DFT results

orthorhombic Ni5Pd4 [Immm] | DFT-r2SCAN | area-weighted mean surface energy from the Wulff construction 1.55 J/m2 | proportion of the equilibrium particle surface occupied by the dominant facet type 51 % | flatness of the equilibrium crystal habit 1.11 | crystal elongation from the Wulff construction 1.11 | Wulff shape sphericity Ψ 0.90 | 5 nm particle formation energy 0.190 eV/atom
monoclinic Mg4W3O12(O2) [C2/c] | r²SCAN+U | crystallographic density D_x 6.17 g cm⁻³ | decomposition energy ΔE_d (compound minus competing phases) 88 meV/atom
triclinic Ti4AlGeSi6 [P-1] | DFT-r2SCAN | formation energy -0.47 eV/atom
orthorhombic SnGe2I6 [Fdd2], Te(I) | the study of a defect (r²SCAN+rVV10, against HSE06's band edges, with one trapped carrier's self-interaction removed) | formation energy of the defect with the Fermi level at mid-gap, under growth conditions that favour it -0.24 eV
monoclinic Ag2ZnSiS4 [Pc] | DFT-HSE06 | volume per atom 21.2 Å3/atom
monoclinic NiPd2Te2 [C2] | DFT-r2SCAN | net spin moment 0.00 μB/atom
orthorhombic Li4Hg16Zn13Mn2Se32 [Cmm2], H(i) | r²SCAN+rVV10 | H binding energy (one added atom) -0.51 eV | volume change on inserting one H atom -7.8 Å^3 | ΔM_tot of the cell on adding one H atom 0.00 μ_B
trigonal Hf2Zr6N [P-3m1], (01-18) surface | DFT-r2SCAN | WF 3.36 eV
tetragonal Pa2N3F [P4_2/mcm] | DFT-HSE06 | computed minimum direct band gap 2.76 eV | computed band gap in the presence of spin-orbit coupling 2.56 eV
trigonal Mg3In28CrN32 [P3m1] | DFT-r2SCAN (remark: without LO-TO splitting) | highest phonon wavenumber at q = 0 (without LO–TO splitting) 809 cm⁻¹
monoclinic Ba2Cu2ThS5 [C2/m] | DFT-r2SCAN | formation energy -1.82 eV/atom
monoclinic Cu2MgIn2S5 [Cm] | DFT-HSE06 | computed minimum direct band gap 1.30 eV | computed band gap in the presence of spin-orbit coupling 1.29 eV | crystallographic density D_x 4.12 g cm⁻³ | decomposition energy ΔE_d (compound minus competing phases) 19 meV/atom
rhombohedral RbWF6 [R-3], (11-20) surface, slab: large | the study of adsorption in HSE06 (starting from r²SCAN's structures) | hydrogen adsorption energy calculated with the HSE06 hybrid functional 0.66 eV
tetragonal Y2MgCu2 [P4/mbm], (2 0 1) surface | DFT-r2SCAN | surface formation energy 1.12 J/m2
orthorhombic Sr20Ge11 [Amm2], (1 1 0) surface | DFT-r2SCAN | surface formation energy 0.58 J/m2
L21 Fe2NbAl | DFT-r2SCAN | shear modulus of elasticity 149 GPa | Young's modulus of elasticity 367 GPa